Simulation summary

According to DFT-HSE06, a S_{O} center (next to 2 Ta) in Ba2FeTaO6 in P4/mmm, No. 123 (1 of 24 replaced) (remark: not the ground state; doubtful) has a net spin moment of the cell of 20 μB.
At the DFT-r2SCAN level, Au7In6Sb2 (10-10) in P-3m1, No. 164 (film 7.9 angstroms in thickness) shows a surface energy of 0.48 J/m².